First-principles data

According to r2SCAN, ullmannite-type BiIrS has an abs(C$_Q$) for Ir of 38.6 MHz and a highest ν$_{NQR}$(Ir) of 19.3 MHz.

At the r2SCAN level, Zr$_2$AuP [#166] shows an abs(C$_Q$) for Au of 362 MHz and a highest ν$_{NQR}$(Au) of 181 MHz.

According to r2SCAN, La$_2$Pd$_4$AuSn$_3$ [#115] has an abs(C$_Q$) for Au of 211 MHz and a highest ν$_{NQR}$(Au) of 106 MHz.

According to r2SCAN, Ca$_2$Ir$_3$Sn [#166] has an abs(C$_Q$) for Ir of 442 MHz and a highest ν$_{NQR}$(Ir) of 222 MHz.

According to r2SCAN+rVV10, BaAuBi [#109] has an abs(C$_Q$) for Au of 513 MHz and a highest ν$_{NQR}$(Au) of 256 MHz.

According to r2SCAN, Ba$_4$PdAu$_2$ [#12] has an abs(C$_Q$) for Au of 4.77 MHz and a highest ν$_{NQR}$(Au) of 2.67 MHz.

At the r2SCAN+rVV10 level, LaIrI [P-3m1] shows an abs(C$_Q$) for Ir of 299 MHz and a highest ν$_{NQR}$(Ir) of 150 MHz.

At the r2SCAN+rVV10 level, RbAuSeS$_2$ [#15] shows an abs(C$_Q$) for Au of 724 MHz and a highest ν$_{NQR}$(Au) of 362 MHz.

According to r2SCAN, TiRuIrPt [#47] has an abs(C$_Q$) for Ru of 14.3 MHz, a highest ν$_{NQR}$(Ru) of 3.98 MHz, an electric field gradient V$_{zz}$ at Ir of -4.44 ×10²¹ V/m², a quadrupole asymmetry parameter for iridium of 0.45, an abs(C$_Q$) for Ir of 87.7 MHz and a highest ν$_{NQR}$(Ir) of 45.3 MHz.

According to r2SCAN, Cs$_4$Au$_3$ [#220] has an abs(C$_Q$) for Au of 10.2 MHz and a highest ν$_{NQR}$(Au) of 5.09 MHz.

According to r2SCAN, LaAuN [#129] has an abs(C$_Q$) for Au of 348 MHz and a highest ν$_{NQR}$(Au) of 174 MHz.

According to r2SCAN, LaPt2AuSi [P4/nmm] has an abs(C$_Q$) for Au of 72.0 MHz and a highest ν$_{NQR}$(Au) of 36.0 MHz.

According to r2SCAN+rVV10, CoIrBi6 [C2/m] has an abs(C$_Q$) for Ir of 48.9 MHz and a highest ν$_{NQR}$(Ir) of 24.8 MHz.

At the r2SCAN+rVV10 level, Li2MgHgI6 [R3] shows an abs(C$_Q$) for Hg of 450 MHz and a highest ν$_{NQR}$(Hg) of 225 MHz.

At the r2SCAN level, Nb$_2$Ir$_2$InSb [#122] shows an abs(C$_Q$) for Ir of 128 MHz and a highest ν$_{NQR}$(Ir) of 71.3 MHz.

According to r2SCAN, CaIrGe [#62] has an abs(C$_Q$) for Ir of 116 MHz and a highest ν$_{NQR}$(Ir) of 64.3 MHz.